Computed values

formula & space group & system & functional & result \\
\hline
Al1 F6 Lu1 & R$\bar{3}$ & - & r2SCAN & ε$_{inf}$ 1.98; lowest optical phonon frequency at Γ 83 1/cm; wavenumber of the highest vibrational mode at the Brillouin zone center with TO–LO splitting 714 1/cm \\
Li1 Sr1 Tl1 & P6$_3$/mmc & wavelength: 300, thickness: 10 & PBEsol & smallest principal plasma frequency ħω_p 3.00 eV; E$_p$,mid/E$_p$,max of the three principal plasma energies 0.72; photon-energy span of the optically clear window above the lowest-lying plasmon mode 0.00 eV; reflectivity at 300 nm 43 %; −Re(ε)/Im(ε) at a wavelength of 300 nm 0.41; L* value 83 \\
B2 Li1 Tc2 & P4/mbm & - & r2SCAN & cell volume per atom 9.7 A^3/atom \\
B2 Cl3 Hf2 Zr2 & R3m & - & optB86b-vdW & E$_f$ -1.32 eV atom⁻¹ \\
strontium magnesium fluoride (SrMgF$_4$) & Cmc2$_1$ & - & HSE06 & computed band-gap energy 9.12 eV \\
Cs2 Hg3 Se4 & Ibam & - & r²SCAN+rVV10 & electron density-of-states effective mass 0.24 m_0; minimum directional electron effective mass 0.19 m_0; heaviest principal electron mass 0.31 m_0; energy separation to the next conduction band at the CBM 0.74 eV; density of states effective mass of holes m$_{dh}$ 4.77 m_0; effective hole mass m$_h$* along the direction of smallest mass 2.08 m_0 \\
Ge1 H1 K1 Sn1 & P3m1 & - & HSE06 & total magnetic moment per atom 0.00 μB/atom \\
ordered SiSe$_{0.5}$S$_{1.5}$ & P222$_1$ & - & HSE06 & computed band-gap energy 3.53 eV \\
Li3Pt3BeB & P-6 & - & r2SCAN & bulk resistivity at room temperature 21.2 μΩ-cm \\
Bi1 O4 Pa1 & Pnna & - & r2SCAN & E$_f$ -2.79 eV atom⁻¹ \\
Ba1 Bi1 I1 & P4/nmm & - & r2SCAN & total magnetic moment per atom 0.00 μB/atom \\
Ga1 Li2 Pd1 & F$\bar{4}$3m & - & PBEsol & E$_f$ -0.54 eV atom⁻¹ \\